Crystal  Space group  Functional  Result
Ga3Y5  P63/mcm  r²SCAN  number of electrons in occupied 4d states per Y atom 1.9; occupied Y 4d band centre relative to E_F -1.27 eV; number of electrons in occupied 4s states per Ga atom 1.2; occupied Ga 4s band centre relative to E_F -5.81 eV; number of electrons in occupied 4p states per Ga atom 2.6; occupied Ga 4p band centre relative to E_F -1.16 eV
Gd2CuS2O14Te2  P-1  r2SCAN shifted to the HSE06 gap  n_∞ 1.78; high-frequency dielectric constant 3.18; n(589 nm) 1.80; zero-frequency electronic birefringence Δn(0) 0.083; Δn(589 nm) 0.091; Abbe number V_d 55
Ce3NaRb4Te8  R-3m  HSE  largest unsigned sphere-projected magnetic moment among cerium sites 1.01 μB; largest unsigned sphere-projected magnetic moment among tellurium sites 0.21 μB
Mn2CaF6  P42/mnm  r2SCAN+U  Mn quadrupolar coupling constant C_Q (absolute value) 20.1 MHz; frequency of the uppermost Mn NQR line 5.96 MHz
Al5Ir4Nb  P4/mmm  r²SCAN  DOS(E_F) (with SOC) 0.21 per eV per atom; atomisation energy per atom including spin-orbit effects 5.87 eV/atom
Ru5WTi6  Immm  r²SCAN  V/N 14.6 A^3/atom
CeNa2RbCl6  R3  r2SCAN+U  number of electrons in occupied 4p states per Rb atom 6.0; centre of gravity of the occupied Rb 4p states with respect to the top of the valence band -10.18 eV; number of electrons in occupied 5d states per Ce atom 1.5; number of electrons in occupied 4f states per Ce atom 1.2; centre of gravity of the occupied Ce 4f states with respect to the top of the valence band -0.22 eV; number of electrons in occupied 3p states per Cl atom 5.6
TiNbPt14  P4/mmm  r²SCAN  (ρλ)_max (worst transport axis) 12.9 ×10⁻¹⁶ Ω m²
Sn2Ba3As4  C2/c  r2SCAN+rVV10  V_zz(Sn) -9.90 ×10²¹ V/m²; tin electric field gradient (EFG) asymmetry parameter 0.52
Zn3La4Si5  P-6m2  r²SCAN  number of electrons in occupied 3p states per Si atom 3.2; occupied Si 3p band centre relative to E_F -2.68 eV
Mg11Ir4In9  Cmmm  r²SCAN  average Bader volume per Mg atom 6.6 Å^3; average Bader volume per Ir atom 30.9 Å^3; average Bader volume per In atom 31.2 Å^3
LiCeC2N4  P21/m  r²SCAN  conduction-band density-of-states effective mass 24 m_e; effective density of states in the conduction band at 300 K 3e+21 cm⁻³; gap to the next-higher conduction band in the same spin channel 0.00 eV; density of states effective mass of holes 24 m_e; effective density of states in the valence band at 300 K 2.9e+21 cm⁻³; ΔE to next VB (same spin) 0.02 eV